First-principles data

With r2SCAN+rVV10, we obtain for CdSbI [P2₁/m, monoclinic] an electron effective mass of 0.24 m0.
With r2SCAN, we obtain for NaCa₂HgF₈ [Pmmm, orthorhombic] an electron effective mass of 24.00 m0.
Calculations on Ca2La4Ti5O18 [R-3m] with r2SCAN yield an electron effective mass of 1.70 m0.
Calculations on C₄H₁₀CaN₂O₁₀ [C2/c, monoclinic] with r2SCAN+rVV10 yield an electron effective mass of 7.20 m0.
Calculations on C₈H₂₄Cl₆N₂Re [Fm-3m, cubic] with r2SCAN+rVV10 yield an electron effective mass of 48.00 m0.
With r2SCAN, we obtain for AmSi₂O₂N₂ [P1, triclinic] an electron effective mass of 0.58 m0.
With r2SCAN+U, we obtain for CoV(PO₄)₂ [P2₁/m, monoclinic] an electron effective mass of 9.50 m0.
With r2SCAN, we obtain for CaCuAs [P63/mmc] an electron effective mass of 0.77 m0.
With r2SCAN+rVV10, we obtain for FrPaAs2 [R-3m] an electron effective mass of 6.60 m0.
With r2SCAN+rVV10, we obtain for BiAuS₂ [P1, triclinic] an electron effective mass of 0.37 m0.
Calculations on NaNdSe₂ [R-3m, rhombohedral] with r2SCAN+rVV10 yield an electron effective mass of 0.49 m0.
With r2SCAN, we obtain for RbKAgH₃ [P2₁/m, monoclinic] an electron effective mass of 0.55 m0.
With r2SCAN+U+rVV10, we obtain for Cr₃SBr₇ [P3m1, trigonal] an electron effective mass of 1.30 m0.
With r2SCAN+rVV10, we obtain for CsLaSeS [R3m, rhombohedral] an electron effective mass of 0.58 m0.
Calculations on LaNiN₃ [C2/m, monoclinic] with r2SCAN yield an electron effective mass of 1.60 m0.
With r2SCAN+rVV10, we obtain for Ra₂ZrSe₄ [I4/mmm, tetragonal] an electron effective mass of 0.26 m0.
With r2SCAN+rVV10, we obtain for Rb₂Ag₂GeSe₄ [Fddd, orthorhombic] an electron effective mass of 0.26 m0.
Calculations on C₂₀H₆F₈N₆O₆ [P-1, triclinic] with r2SCAN+rVV10 yield an electron effective mass of 7.10 m0.
Calculations on Na₃Cr₂SbTe₆ [C2/m, monoclinic] with r2SCAN+rVV10 yield an electron effective mass of 0.55 m0.
Calculations on Y₇ScO₁₂ [C2/c, monoclinic] with r2SCAN yield an electron effective mass of 0.67 m0.
With r2SCAN+U, we obtain for Ba3CoO4 [C2/c] an electron effective mass of 5.90 m0.
Calculations on RbNdBeF₆ [P2₁/m, monoclinic] with r2SCAN yield an electron effective mass of 0.83 m0.
Calculations on Sc₂Te₃ [Fdd2, orthorhombic] with r2SCAN+rVV10 yield an electron effective mass of 0.90 m0.
Calculations on Cs3RbK2F6 [C2/m] with r2SCAN yield an electron effective mass of 0.46 m0.
With r2SCAN, we obtain for AgGaGeS4 [I-4] an electron effective mass of 0.33 m0.
With r2SCAN+U+rVV10, we obtain for Mg₅FeCl₁₂ [C2/m, monoclinic] an electron effective mass of 11.00 m0.
Calculations on Cd₂P₂O₇·2H₂O [P-1, triclinic] with r2SCAN yield an electron effective mass of 0.48 m0.
With r2SCAN+U, we obtain for maricite NaNiPO₄ an electron effective mass of 17.00 m0.
Calculations on ordered Rb₀.₅Na₀.₅VO₃ [C2/c, monoclinic] with r2SCAN yield an electron effective mass of 11.00 m0.
Calculations on Pr₂NCl₃ [Ibam, orthorhombic] with r2SCAN yield an electron effective mass of 1.20 m0.
With r2SCAN+rVV10, we obtain for Na2BaPuBr8 [P2/m] an electron effective mass of 22.00 m0.
Calculations on Na₃Ac₂USe₆ [C2/m, monoclinic] with r2SCAN+rVV10 yield an electron effective mass of 0.47 m0.